First-principles data

Calculations on monoclinic AlBiGaP in Cc with HSE06 yield a ΔH_mix relative to Al2PBi (I-42d) and Ga2PBi (I-42d) of 2.843 meV/atom.